First-principles data

| crystal | theory | remark | result |
|---|---|---|---|
| trigonal CaI2(0001) grown on hexagonal CdSe(0001)A | r²SCAN+rVV10 | - | interfacial work of separation 0.250 J m-2; minimum atom–atom distance between film and substrate 3.44 Å; interface dipole Δ -0.510 eV |
| L21 Co2FeAl(110)/orthorhombic LaGaO3(100) contact | r²SCAN+rVV10 with HSE06 band edges | this method failed a lab check: a barrier's change between two metals on one substrate | electron barrier height 1.95 eV; hole barrier height 3.55 eV |
| P42/mnm MgF2(100) on Pa-3 SrN2O6(110) | r²SCAN+rVV10 | - | interfacial work of separation 0.583 J m-2; minimum atom–atom distance between film and substrate 2.06 Å; interface dipole Δ 0.443 eV |
| cubic SrS(100) deposited on orthorhombic LaYO3(001) | r²SCAN+rVV10 with HSE06 band edges | - | valence band offset ΔEv (positive if lower in the substrate) 0.516 eV; conduction band offset ΔEc (positive if lower in the substrate) -2.42 eV |
| rhombohedral LiCoO2(0001) grown on monoclinic NiPS3(001) | r²SCAN+rVV10 | - | interfacial work of separation 0.520 J m-2; minimum atom–atom distance between film and substrate 2.56 Å; interface dipole Δ -2.11 eV |
| antiperovskite Ti3AlN(100) grown on rock-salt MgO(100) | r²SCAN+rVV10 | - | minimum atom–atom distance between film and substrate 2.08 Å; interface dipole Δ 2.03 eV |
| Cmcm CsCuO(100) on Fm-3m HoN(100) | r²SCAN+rVV10 | - | interfacial work of separation 0.717 J m-2; minimum atom–atom distance between film and substrate 2.21 Å; interface dipole Δ -1.22 eV |
| a-HfSiO4 with an AlCa overlayer | DFT-r2SCAN | a learned potential made the glass | vacuum work function of the separated metal slab 2.71 eV; ideal work of separation with unrelaxed surfaces 2.08 J m-2 |